{"formula": "Cu on an Al site at the Al-terminated θ-CuAl2(001)/Ta-terminated WC-type TaN(0001) coincidence interface", "case": "single antisite per 1.08 nm², domain-matched 3:15 in surface cells, rotated 15°, residual strain of 0.1% and -3.7% in the TaN", "xc": "RPBE", "remark": "the same calculation in r2SCAN missed its lab check; an idealized interface, with no sites tried inside the TaN; the conductor would break within itself first; the fracture surfaces are metastable", "change in work of separation per antisite atom from the Rice–Wang model, antisite on the CuAl2 fracture surface, negative for embrittlement [eV]": -0.61}